transition-state theory on optB88-vdW//r2SCAN+rVV10 gives the reaction NH2* + aniline → NHPh* + NH3 on amorphous Si3N4 with 4.3 NH2 and 4.3 NH per nm² (1.16 nm² cell, gas at 10 Pa) (remark: r2SCAN+rVV10 missed its lab check on sticking probabilities; its edge-sharing tetrahedra may be unusually reactive; one patch of a glass that a learned potential made; the adsorbed and transition states count from slightly different forms of the surface; the slab has a lower form; with estimated vibrations) a log10 of the net turnover frequency in s⁻¹ at 150 °C, neglecting competing reactions of -11.3, a log10 of the net turnover frequency in s⁻¹ at 250 °C, neglecting competing reactions of -9.4, a log10 of the net turnover frequency in s⁻¹ at 350 °C, neglecting competing reactions of -8.1 and a log10 of the net turnover frequency in s⁻¹ at 450 °C, neglecting competing reactions of -7.2.
transition-state theory on rev-vdW-DF2//r2SCAN+rVV10 gives the reaction MoCl5 → MoCl4* + Cl* at a full inhibitor layer of dichlorodimethylsilane (bound by SiMe2Cl2 + H* → SiC2H6Cl* + HCl; 3.6 per nm²), less one molecule per cell, on amorphous Al₂O₃ with 7.2×10¹⁴ OH/cm² (1.11 nm² surface unit cell, gas-phase pressure of 10 Pa) (remark: not checked against measurements; in the adsorbed product the ligand only bridges to the surface; one patch of a glass that a learned potential made; the product can fall back, so it assumes a further step that takes 1 s; the slab has a lower form; with estimated vibrations) a log10 of the net turnover frequency in s⁻¹ at 250 °C, neglecting competing reactions of -15.7, a log10 of the net turnover frequency in s⁻¹ at 400 °C, neglecting competing reactions of -15.3 and a log10 of the net turnover frequency in s⁻¹ at 550 °C, neglecting competing reactions of -15.0.
transition-state theory on rev-vdW-DF2//r2SCAN+rVV10 predicts that the reaction Hf(NEtMe)4 → C12H31HfN4* + H* (by C-H scission; Hf(NEtMe)4 = tetrakis(ethylmethylamido)hafnium) at a full inhibitor layer of acetylacetone (enol) (bound by Hacac → C5H7O2* + ½ H2; 2.7 per nm²), less one molecule per cell, on clean Cu(111) (1.48 nm² surface unit cell, gas-phase pressure of 10 Pa) (remark: not checked against measurements; a product has no bond to the surface, and might desorb; assumes that the H is carried off; from a constrained structure, not a true saddle; the inhibitors move aside, over an unknown barrier; with estimated vibrations) has a log10 of the net turnover frequency in s⁻¹ at 150 °C, neglecting competing reactions of -5.1, a log10 of the net turnover frequency in s⁻¹ at 250 °C, neglecting competing reactions of -4.9 and a log10 of the net turnover frequency in s⁻¹ at 350 °C, neglecting competing reactions of -4.8.
transition-state theory on optB88-vdW//r2SCAN+rVV10 predicts that the reaction [C6H5N]H* + HfCp(NMe2)3 → [C6H5N]Hf(C5H5)(NMe2)2* + HNMe2 (HfCp(NMe2)3 = (cyclopentadienyl)tris(dimethylamido)hafnium) at a full inhibitor layer of aniline (bound by aniline + OH* → C6H6N* + H2O; 4.2 per nm²), less one molecule per cell, on amorphous HfO2 with 6.7 OH per nm² (1.19 nm² cell, gas at 10 Pa) (remark: not checked against measurements; an unconfirmed saddle; one patch of a glass that a learned potential made; the separated products may be too high; with estimated vibrations) has a log10 of the net turnover frequency in s⁻¹ at 150 °C, neglecting competing reactions of -15.1, a log10 of the net turnover frequency in s⁻¹ at 250 °C, neglecting competing reactions of -13.6 and a log10 of the net turnover frequency in s⁻¹ at 350 °C, neglecting competing reactions of -12.6.
transition-state theory on r2SCAN+rVV10 predicts that the reaction [C4H9S]* + SiH2I2 → I* + [C4H9S]SiH2I* at a full inhibitor layer of butanethiol (bound by BuSH → C4H9S* + ½ H2; 5.6 per nm²), less one molecule per cell, on bare TiN(100) (1.78 nm² cell, gas at 10 Pa) (remark: not checked against measurements; other bonds change too; the product can fall back, so it assumes a further step that takes 1 s; the reference layer relaxed to a lower form; with estimated vibrations) has a log10 of the net turnover frequency in s⁻¹ at 250 °C, neglecting competing reactions of -15.5, a log10 of the net turnover frequency in s⁻¹ at 400 °C, neglecting competing reactions of -15.0 and a log10 of the net turnover frequency in s⁻¹ at 550 °C, neglecting competing reactions of -14.6.
transition-state theory on rev-vdW-DF2//r2SCAN+rVV10 predicts that the reaction Ru(tmm)(CO)3 → Ru(tmm)(CO)3* (between the inhibitors; Ru(tmm)(CO)3 = tricarbonyl(trimethylenemethane)ruthenium) at a full inhibitor layer of pivalic acid (bound by tBuCOOH → C5H9O2* + ½ H2; 3.8 per nm²), less one molecule per cell, on clean Ru(0001) (1.57 nm² surface unit cell, gas-phase pressure of 10 Pa) (remark: not checked against measurements; from a constrained structure, not a true saddle; the inhibitors move aside, over an unknown barrier; the top may be a constrained point on the way into the layer; with estimated vibrations) has a log10 of the net turnover frequency in s⁻¹ at 150 °C, neglecting competing reactions of -6.6, a log10 of the net turnover frequency in s⁻¹ at 250 °C, neglecting competing reactions of -5.7 and a log10 of the net turnover frequency in s⁻¹ at 350 °C, neglecting competing reactions of -5.0.
transition-state theory on ωB97M-V//r2SCAN+rVV10 gives the reaction O-H* + AlMe2(OiPr) → O-AlMe2* + iPrOH (AlMe2(OiPr) = isopropoxodimethylaluminium) at a full inhibitor layer of bis(dimethylamino)dimethylsilane (bound by SiMe2(NMe2)2 + H* → SiC4H12N* + C2H7N; 2.1 per nm²), less one molecule per cell, on amorphous SiO₂ with 4.1×10¹⁴ OH/cm² (1.45 nm² surface unit cell, gas-phase pressure of 10 Pa) (remark: not checked against measurements; one patch of a glass that a learned potential made; the reference layer relaxed to a lower form; the slab has a lower form; with estimated vibrations) a log10 of the net turnover frequency in s⁻¹ at 150 °C, neglecting competing reactions of 2.9, a log10 of the net turnover frequency in s⁻¹ at 250 °C, neglecting competing reactions of 4.2 and a log10 of the net turnover frequency in s⁻¹ at 350 °C, neglecting competing reactions of 4.0.
transition-state theory on optB88-vdW//r2SCAN+rVV10 predicts that the reaction SiH3(NSi2H6) → SiH2(NSi2H6)* + H* at a full inhibitor layer of aniline (bound by aniline → C6H6N* + ½ H2; 2.0 per nm²), less one molecule per cell, on clean W(110) (1.48 nm² surface unit cell, gas-phase pressure of 10 Pa) (remark: not checked against measurements; assumes that the H is carried off; with estimated vibrations) has a log10 of the net turnover frequency in s⁻¹ at 150 °C, neglecting competing reactions of 4.4, a log10 of the net turnover frequency in s⁻¹ at 250 °C, neglecting competing reactions of 4.3 and a log10 of the net turnover frequency in s⁻¹ at 350 °C, neglecting competing reactions of 4.3.
transition-state theory on rev-vdW-DF2//r2SCAN+rVV10 gives the reaction O-H* + Mo(NMe2)4 → O-Mo(NMe2)3* + HNMe2 (Mo(NMe2)4 = tetrakis(dimethylamido)molybdenum) on hydroxylated m-ZrO₂(1̄11) slab carrying 4.5 bridging OH per nm² (1.33 nm² surface unit cell, gas-phase pressure of 10 Pa) (remark: this method missed its lab check on sticking probabilities; a lower path may exist; includes a rearrangement of the surface; its electronic state is in doubt) a log10 of the net turnover frequency in s⁻¹ at 150 °C, neglecting competing reactions of -0.6, a log10 of the net turnover frequency in s⁻¹ at 250 °C, neglecting competing reactions of -1.6, a log10 of the net turnover frequency in s⁻¹ at 350 °C, neglecting competing reactions of -2.3 and a log10 of the net turnover frequency in s⁻¹ at 450 °C, neglecting competing reactions of -2.8.